{"formula": "rhombohedral ZnCrF6", "sg": "R-3", "xc": "HSE06 hybrid DFT", "sizes of the largest moments within atomic spheres (Cr) [μB]": 1.64}
{"formula": "triclinic C4H16B5NO11", "sg": "P1", "xc": "r²SCAN+rVV10", "mean Bader charge (C) [e]": 0.19, "mean Bader charge (H) [e]": 0.32, "mean Bader charge (B) [e]": 2.43, "mean Bader charge (O) [e]": -1.53, "mean Bader charge (N) [e]": -1.15}
{"formula": "tetragonal Rb3Hg2F7", "sg": "I4/mmm", "xc": "r2SCAN meta-GGA", "mean electron mass [electron masses]": 0.55}
{"formula": "La2YRh", "sg": "Pnma", "xc": "r2SCAN meta-GGA", "energy of formation [eV per atom]": -0.47}
{"formula": "orthorhombic CsCdMoF6", "sg": "Imma", "xc": "r²SCAN+U", "nearest neighbours (Mo–F) [Å]": 2.05, "nearest neighbours (Cd–F) [Å]": 2.18, "nearest neighbours (Cs–F) [Å]": 3.11}
{"formula": "rhombohedral barium zirconium borate", "sg": "R-3", "xc": "r2SCAN meta-GGA", "quadrupole coupling size (Zr) [MHz]": 2.48, "highest NQR line (Zr) [MHz]": 0.744, "field gradient Vzz (B) [×10²¹ V/m²]": 2.71, "field gradient's asymmetry (B)": 0.00, "quadrupole coupling size (B) [MHz]": 2.66, "highest NQR line (B) [MHz]": 1.33}
{"formula": "Y4Mg3Ir2", "sg": "P2/m", "xc": "r2SCAN meta-GGA", "width of hyperbolic range [eV]": 0.00, "mean interband ε2 from 800 to 2500 nm": 37}
{"formula": "monoclinic Y4As2TeSe", "sg": "P2/m", "xc": "r²SCAN+rVV10", "states at the Fermi level per eV per atom of its element (Y 4d)": 0.62, "states at the Fermi level per eV per atom of its element (As 4s)": 0.004, "states at the Fermi level per eV per atom of its element (As 4p)": 0.071, "states at the Fermi level per eV per atom of its element (Te 5s)": 0.003, "states at the Fermi level per eV per atom of its element (Te 5p)": 0.090, "states at the Fermi level per eV per atom of its element (Se 4p)": 0.075}